Relaxed structures from a DFT study of Zn on Al's site in ScAl7N8 (Cm)

They can include metastable forms and reference structures, such as a clean host or a free molecule. Learned potentials proposed many of the starting structures, and made any amorphous part.

A periodic cell (Al27N32Sc4Zn, charge -2, atomic moments summing to 0.5 μB), relaxed in r2SCAN with forces of up to 0.15 eV/Å left:
64
Lattice="-5.0116 6.3218 5.4805 5.0116 6.3218 -5.4805 -5.0257 6.3218 -5.484" pbc="T T T"
Al 0.005 11.044 -8.205
N -0.655 9.482 -7.436
Al -2.53 9.478 -7.343
Al -2.461 12.645 -7.325
N -0.549 12.641 -7.314
Al -2.548 15.8 -7.335
N 2.308 6.356 -5.481
Sc -0.011 9.408 -5.496
N -3.036 9.482 -5.487
N 2.073 9.48 -5.476
N -2.946 12.644 -5.497
Al -5.008 15.804 -5.483
N -3.078 15.797 -5.488
Al -4.973 9.484 -5.438
Sc -5.022 12.635 -5.445
Al -2.491 7.857 -4.551
Al -2.448 11.067 -4.569
Al -2.444 14.23 -4.568
N -0.636 7.823 -4.462
Al 2.592 7.934 -4.529
N -5.564 8.024 -4.47
N -5.593 10.955 -4.476
N -0.571 11.133 -4.548
N -5.609 14.331 -4.529
N -5.577 17.266 -4.482
N -3.049 11.05 -2.772
Al 0.021 11.075 -2.778
Al -5.005 14.254 -2.772
N -3.078 14.251 -2.75
N -3.123 4.729 -2.687
Al -0.001 4.749 -2.704
N 1.921 4.756 -2.741
Al -4.991 7.921 -2.722
N -3.089 7.909 -2.711
Al 0.004 7.868 -2.747
N 1.916 7.879 -2.736
Al -4.981 11.053 -2.656
N -5.707 9.453 -1.975
N -0.608 12.647 -2.024
N -5.642 12.693 -2.02
N -0.626 6.322 -1.89
Al -2.492 12.644 -1.874
N -0.525 3.138 -1.788
Al -2.439 3.162 -1.823
Al -2.511 6.318 -1.831
Al -2.446 9.493 -1.83
N -0.528 9.492 -1.845
Al -7.499 12.648 -1.844
Sc -5.011 9.648 -0.052
Zn -4.932 12.513 -0.059
Al -4.988 6.335 0.015
N -3.034 6.314 0.019
N -2.892 9.463 -0.003
N -8.058 12.64 -0.023
Sc -0.142 12.648 -0.029
Al -2.448 4.724 0.946
N -5.582 7.836 0.938
Al -2.467 7.913 0.934
Al -2.449 11.047 0.913
Al -7.564 11.081 0.95
N -5.756 11.066 1.136
N -3.1 4.74 2.734
Al -4.988 7.902 2.695
N -3.098 7.908 2.734

A periodic cell (Al27N32Sc4Zn, charge +1), relaxed in HSE06 with forces of up to 0.11 eV/Å left:
64
Lattice="-5.0116 6.3218 5.4805 5.0116 6.3218 -5.4805 -5.0257 6.3218 -5.484" pbc="T T T"
Al 0.059 11.119 -8.189
N -0.68 9.477 -7.541
Al -2.618 9.467 -7.338
Al -2.456 12.644 -7.292
N -0.542 12.649 -7.285
Al -2.518 15.8 -7.324
Sc -0.047 9.422 -5.515
Al -4.981 9.467 -5.451
N -3.013 9.468 -5.475
N 2.007 9.455 -5.484
N -2.965 12.635 -5.467
Al -4.975 15.792 -5.454
N -3.027 15.802 -5.455
Sc -5.036 12.634 -5.444
Al -2.525 7.851 -4.523
Al 2.574 7.913 -4.522
N -5.573 7.996 -4.479
N -5.616 10.941 -4.518
Al -2.46 11.065 -4.537
N -0.566 11.099 -4.533
Al -2.454 14.204 -4.542
N -5.623 14.33 -4.496
N -0.637 7.816 -4.435
N -5.587 17.247 -4.433
Al -4.996 11.029 -2.756
Al 0.043 11.055 -2.751
Al -4.961 14.163 -2.777
N -3.083 4.726 -2.684
Al 0.028 4.772 -2.655
N 1.925 4.756 -2.716
Al -4.987 7.925 -2.711
N -3.087 7.908 -2.701
Al 0.036 7.878 -2.692
N 1.942 7.88 -2.716
N -3.079 11.033 -2.735
N -3.071 14.229 -2.726
N -0.6 12.625 -1.985
N -0.623 6.326 -1.884
N -5.638 9.482 -1.911
N -5.585 12.628 -1.945
Al -2.476 12.62 -1.863
Al -2.435 3.145 -1.813
N -0.52 3.144 -1.818
Al -2.507 6.329 -1.811
Al -2.446 9.48 -1.813
N -0.527 9.483 -1.804
Al -7.481 12.627 -1.832
Zn -4.876 12.656 -0.06
Al -4.977 6.318 0.035
N -3.032 6.314 0.032
Sc -5.046 9.545 0.008
N -2.984 9.491 0.015
N -8.048 12.632 -0.007
N -2.806 12.63 0.01
Sc -0.106 12.63 -0.013
Al -2.48 4.705 0.944
Al -2.489 7.915 0.947
N -5.583 7.836 0.959
Al -2.452 11.035 0.963
Al -7.574 11.094 0.959
N -5.681 11.198 1.088
Al -4.986 7.872 2.727
N -3.091 7.881 2.749
N -3.074 4.731 2.751

A periodic cell (Al27N32Sc4Zn, charge +1, net moment 2 μB), relaxed in DD-RSH-CAM with forces of up to 0.11 eV/Å left:
64
Lattice="-5.0116 6.3218 5.4805 5.0116 6.3218 -5.4805 -5.0257 6.3218 -5.484" pbc="T T T"
Al 0.057 11.126 -8.196
N -0.69 9.47 -7.551
Al -2.639 9.464 -7.333
Al -2.457 12.646 -7.292
N -0.543 12.648 -7.284
Al -2.52 15.797 -7.327
Sc -0.048 9.434 -5.506
N -3.015 9.471 -5.475
N 2.008 9.455 -5.482
Sc -5.04 12.639 -5.452
N -2.969 12.636 -5.468
Al -4.978 15.794 -5.452
N -3.027 15.797 -5.455
Al -4.981 9.465 -5.442
Al -2.5 7.856 -4.521
Al 2.575 7.912 -4.52
N -5.577 7.998 -4.476
N -5.616 10.945 -4.522
Al -2.459 11.068 -4.536
N -0.569 11.11 -4.531
Al -2.453 14.201 -4.543
N -5.622 14.334 -4.492
N -0.628 7.848 -4.442
N -5.576 17.25 -4.435
Al -4.998 11.026 -2.762
Al 0.042 11.053 -2.751
Al -4.956 14.146 -2.782
N -3.091 4.722 -2.677
N 1.926 4.753 -2.718
Al -4.985 7.925 -2.716
N -3.087 7.907 -2.702
Al 0.032 7.884 -2.711
N 1.941 7.879 -2.715
N -3.08 11.033 -2.736
N -3.07 14.226 -2.724
Al 0.033 4.763 -2.635
N -5.59 12.621 -1.953
N -0.599 12.625 -1.989
N -0.625 6.324 -1.9
N -5.638 9.481 -1.912
Al -2.47 12.616 -1.861
Al -2.433 3.141 -1.807
N -0.52 3.138 -1.814
Al -2.51 6.33 -1.814
Al -2.441 9.48 -1.815
N -0.526 9.484 -1.798
Al -7.48 12.623 -1.831
Zn -4.871 12.68 -0.061
Al -4.976 6.321 0.037
N -3.029 6.317 0.032
Sc -5.04 9.541 -0.001
N -2.983 9.492 0.016
N -8.039 12.63 0
N -2.794 12.627 0.011
Sc -0.105 12.633 -0.014
Al -2.477 4.705 0.945
Al -2.485 7.917 0.949
N -5.583 7.841 0.957
Al -2.435 11.036 0.961
Al -7.603 11.085 0.963
N -5.704 11.173 1.112
Al -4.986 7.867 2.724
N -3.093 7.879 2.749
N -3.075 4.729 2.752
